Calculations on Ba2Zn3 [Cmce] with r2SCAN yield a volume-normalized absorption cross section of a small nanosphere in water (400–700 nm) of 20 μm²/μm³ and a volume-normalized absorption cross section of a small nanosphere in water (700–1350 nm) of 5.8 μm²/μm³.